First-principles data

formula	symmetry	system	theory	result
SrC2N2Se2	C2/c, no. 15	-3.6% uniaxial strain along [001]	DFT-PBEsol	maximum distance from C to its first-shell neighbors 1.188 Å; average strain perpendicular to the loading direction 0.801 %
SnSi5C6	Pm	-1.5% biaxial strain in the (001) plane	DFT-PBEsol	maximum distance from C to its first-shell neighbors 2.125 Å
ordered Ta0.6Nb0.4C	C2/m, no. 12	-1.2% biaxial strain in the (001) plane	DFT-PBE	maximum distance from C to its first-shell neighbors 2.262 Å; ε⊥ (normal to the (001) plane) 0.675 %
Ti2NbHf2C5	Imm2, no. 44	-1% biaxial strain in the (001) plane	DFT (r2SCAN)	maximum distance from C to its first-shell neighbors 2.304 Å; ε⊥ (normal to the (001) plane) 0.491 %